PBEsol run on (11-20) HfSiC2 surface (space group R3m, #160), 4.9 Å slab finished: surface energy = 1.94 J/m2
r2SCAN run on (001) barium cuprate surface (space group Cmcm, #63), 8.0 Å slab finished: surface energy = 0.65 J/m2
PBE run on (0001) hcp elemental silver surface (space group P6_3/mmc, #194), 4.8 Å slab finished: surface energy = 0.73 J/m2; vs lab value: Ag (Fm-3m): mean surface energy = 1.14 J/m²
PBE run on (11-20) ordered Hf0.5Zr0.5 surface (space group P-6m2, #187), 6.3 Å slab (remark: doubtful: it includes the strain energy of another functional's geometry) finished: surface energy = 1.75 J/m2
PET-MAD-S 1.6 (machine-learned potential) run on TiWTe8 (space group P422), (100) surface, 19.3 Å film finished: surface energy = 0.04 J/m2
PBE run on (111) iridium surface, 4.5 Å slab finished: surface energy = 2.29 J/m2
PET-OMat-S (machine-learned potential) run on (100) FeNiB2 surface (space group Pmn2_1, #31), 9.2 Å slab finished: surface energy = 2.80 J/m2
r2SCAN run on (100) ordered Ta0.5Nb0.5Se4 surface (space group P422, #89), 17.7 Å slab (remark: doubtful: it includes the strain energy of another functional's geometry) finished: surface energy = 0.08 J/m2
r2SCAN run on CoAgSn2 (space group Pmn21), (010) surface, 13.8 Å film (remark: doubtful: it includes the strain energy of another functional's geometry) finished: surface energy = 0.66 J/m2
EAM (force field) run on (110) B19 TiAu surface (space group Pmma, #51), 4.9 Å slab finished: surface energy = 1.02 J/m2
PBEsol run on (100) ordered Ga0.8Al0.2P surface (space group I-4m2, #119), 3.9 Å slab finished: surface energy = 0.72 J/m2
LDA run on (111) tantalum metal surface (space group Im-3m, #229), 6.7 Å slab finished: surface energy = 3.10 J/m2; vs lab value: Ta (Im-3m): mean surface energy = 2.5 J/m² (solid-vapor, at the melting point)
PBEsol run on (110) FeW3 surface (space group Fm-3m, #225), 8.7 Å slab finished: surface energy = 3.23 J/m2
PBEsol run on (100) BaFe2PAs surface (space group I4mm, #107), 5.7 Å slab (remark: doubtful) finished: surface energy = 1.64 J/m2
PBEsol run on (100) matlockite-type SrFBr surface, 4.2 Å slab finished: surface energy = 0.25 J/m2
r2SCAN run on rock-salt SrSe (space group Fm-3m), (110) surface, 6.6 Å film finished: surface energy = 0.87 J/m2